1. HfZr2Se6 (space group C2/m): SevenNet-l3i5+D3(BJ) (machine-learned potential) E_form -1.3 eV per atom